First-principles data

We ran r2SCAN meta-GGA on double perovskite Sr2CoOsO6 in I4/m and found that its ⟨σ_abs⟩/V over the 700–1350 nm band for a small sphere in H₂O is 10.6 μm² per μm³ and its ⟨σ_abs⟩/V over the 400–700 nm band for a small sphere in H₂O is 10.4 μm² per μm³.

When cubic perovskite SrCrO3 in Pm-3m is calculated with r2SCAN meta-GGA, the ⟨σ_abs⟩/V over the 700–1350 nm band for a small sphere in H₂O is 8.9 μm² per μm³ and the ⟨σ_abs⟩/V over the 400–700 nm band for a small sphere in H₂O is 11.6 μm² per μm³.